r²SCAN gives Au(Si) in barium silicide (BaSi2) in No. 191 (4.17% Au-doped) (remark: doubtful: the cells may differ in a second way, such as a distortion that only some of them made, so their differences needn't come from the stated change) a density of states within about 0.4 eV of the Fermi energy of 0.444 states/eV per atom.